monoclinic HfO2, complex of F replacing O and Sr replacing Hf (FO–SrHf), charge -1, on the O site with 3 Hf at 2.04 to 2.14 Å, atom: Hf with 6 O at 2.04 to 2.22 Å and 1 F at 2.07 Å, 2.1 Å from the defect
functional: r2SCAN
ground-state Bader charge of Hf: 2.65 e
Δq_Bader(Hf) relative to the pristine bulk: 0.00 e